formula  system  theory  remark  oxygen-17 isotropic hyperfine coupling (HFC) [MHz]  ¹⁷O hyperfine principal value (smallest in magnitude) [MHz]  principal ¹⁷O hyperfine coupling constant of intermediate magnitude [MHz]  principal ¹⁷O hyperfine coupling constant of largest magnitude [MHz]
a-InGaZnO4 (cooling rate 270 K/ps)  O atom (neighbours Ga at 1.82 Å (which has 3 O), Ga at 1.89 Å (4 O), In at 2.11 Å (6 O); 2.33 Å from the defect) at an O vacancy (charge +1; the missing O was bonded to 1 In, 1 Ga and 2 Zn; nearest metals Ga at 1.8 Å, Zn at 2.1 Å, In at 2.3 Å, Zn at 2.7 Å and Ga at 3.5 Å)  HSE06 on r2SCAN geometries  not checked against measurements; a learned potential made the glass; it may ionize in a larger cell; this form is never the stable one in HSE06  -68.4  -60.9  -61.6  -82.7